First-principles data

formula & case & functional & remark & dissociation energy at 0 K [eV] \\
\hline
gas-phase dissociation MgMe(OH)⁺ → MgMe⁺ + OH & - & ωB97M-V//ωB97X-D3(BJ) & not checked against measurements & 2.26 \\
gas-phase dissociation CuH(hfac)⁺ (rearranged) → Cu(hfac)⁺ + H & hfac: hexafluoroacetylacetonato & ωB97M-V//ωB97X-D3(BJ) & not checked against measurements & 3.47 \\
gas-phase dissociation SeH(OMe)⁻ → Se(OMe)⁻ + H & - & ωB97M-V//ωB97X-D3(BJ) & not checked against measurements & 1.66 \\
gas-phase dissociation PGMEA⁻ (in loosely held pieces) → CH3OCH2CH(O)CH3⁻ + CH3CO & parent molecule: 1-methoxy-2-propyl acetate & ωB97M-V//ωB97X-D3(BJ) & not checked against measurements; the ion is at best metastable & 2.12 \\
the gas-phase dissociation S2F10⁺ → SF5⁺ + SF5 & parent molecule: disulfur decafluoride & ωB97M-V//ωB97X-D3(BJ) & not checked against measurements & 0.02 \\
the gas-phase dissociation Sc(NH2)3⁻ → Sc(NH2)2⁻ + NH2 & - & ωB97M-V//ωB97X-D3(BJ) & not checked against measurements; the ion is at best metastable & 3.72 \\
gas-phase dissociation FeCpEt(CO)⁺ → FeCp(CO) + C2H5⁺ & - & ωB97M-V//ωB97X-D3(BJ) & not checked against measurements & 3.02 \\
gas-phase dissociation InH(NMe2)2⁻ → InH(NMe2)⁻ + NMe2 & - & ωB97M-V//ωB97X-D3(BJ) & not checked against measurements & 1.40 \\
gas-phase fragmentation of the NH2⁻ anion to NH⁻ and atomic hydrogen & - & ωB97M-V//ωB97X-D3(BJ) & not checked against measurements & 4.32 \\
formation of the O⁺ fragment ion from gaseous VOCl3⁺ by neutral loss of VCl3 & - & ωB97M-V//ωB97X-D3(BJ) & not checked against measurements; unsure, as CCSD(T) disagrees & 7.30 \\
gas-phase dissociation MoOCl(OMe)⁻ → MoOCl + OCH3⁻ & - & ωB97M-V//ωB97X-D3(BJ) & not checked against measurements & 4.19 \\
formation of the O⁺ fragment ion from gaseous Re(O)H⁺ by neutral loss of ReH & - & ωB97M-V//ωB97X-D3(BJ) & not checked against measurements; includes a large, rough spin-orbit shift; a ground state's spin is unsure & 11.39 \\
removal of one neutral CO fragment from the free MoBr(CO)4⁻ ion to leave MoBr(CO)3⁻ & - & ωB97M-V//ωB97X-D3(BJ) & not checked against measurements & 1.03 \\
gas-phase dissociation Mo(NtBu)2(OH)2⁺ → Mo(NtBu)2(OH)⁺ + OH & - & ωB97M-V//ωB97X-D3(BJ) & not checked against measurements & 3.76 \\
unimolecular dissociation pathway TaF2(NH2)⁻ → NH2⁻ + TaF2 in vacuum & - & ωB97M-V//ωB97X-D3(BJ) & not checked against measurements; a ground state's spin is unsure & 4.49 \\
unimolecular dissociation pathway Re(OH)4⁻ → OH⁻ + Re(OH)3 in vacuum & - & ωB97M-V//ωB97X-D3(BJ) & not checked against measurements; a ground state's spin is unsure & 3.37 \\
gas-phase dissociation HNO3⁺ (in loosely held pieces) → HONO⁺ + O & parent molecule: nitric acid & ωB97M-V//ωB97X-D3(BJ) & not checked against measurements & 2.73 \\
gas-phase dissociation Si(OMe)⁺ → Si⁺ + OCH3 & - & ωB97M-V//ωB97X-D3(BJ) & not checked against measurements & 6.41 \\
the gas-phase dissociation HNO3⁻ (much stretched) → NO2⁻ + OH & parent molecule: nitric acid & ωB97M-V//ωB97X-D3(BJ) & not checked against measurements & 0.63 \\
the gas-phase dissociation OsO2Cl2⁻ → OsOCl2 + O⁻ & - & ωB97M-V//ωB97X-D3(BJ) & not checked against measurements & 5.95 \\
gas-phase dissociation AlMe2(NH2)⁺ → AlMe(NH2) + CH3⁺ & - & ωB97M-V//ωB97X-D3(BJ) & not checked against measurements & 4.47 \\
the gas-phase dissociation Mo(NtBu)(NMe2)2⁻ → Mo(NtBu)(NMe2)⁻ + NMe2 & - & ωB97M-V//ωB97X-D3(BJ) & not checked against measurements & 2.88 \\
gas-phase dissociation Nb(NtBu)Cl3⁺ → Nb(NtBu)Cl2 + Cl⁺ & - & ωB97M-V//ωB97X-D3(BJ) & not checked against measurements & 8.12 \\
dissociation of MoOCl(OH)⁻ into MoCl(OH) and O⁻ in the gas phase & - & ωB97M-V//ωB97X-D3(BJ) & not checked against measurements & 6.81 \\